Simulation summary

double perovskite Ba₂YOsO₆ was studied in DFT-r2SCAN, where its volume equals 14.7 Å³ per atom.
BaCa₂Cd₅Zn (space group C2/m, #12) was studied in DFT-r2SCAN, where its volume equals 27.1 Å³ per atom.
Na₂HgSnSe₄ (space group I-4, #82) was studied in DFT-HSE06, where its energy of formation equals -0.74 eV per atom.
Lu₂BeO₄ (space group P2₁/m, #11) was studied in DFT-r2SCAN, where its calculated band gap equals 4.39 eV.
Within DFT-r2SCAN, BaAl2S4 (space group Fdd2) is found to have an energy of formation of -1.71 eV per atom.
Within r2SCAN+rVV10, Fe₂Se₂Cl₁₅ (space group P-1, #2) is found to have a density of 2.65 g/cm³, an energy above competing phases of 73 meV/atom and a cohesive energy of 2.54 eV/atom.
Within DFT-PBEsol, Ni3Be4 (space group R-3) is found to have an energy of formation of -0.41 eV per atom.
Within r2SCAN+U, KNiCrF6 (space group Imma) is found to have a net moment of 0.11 μB per atom.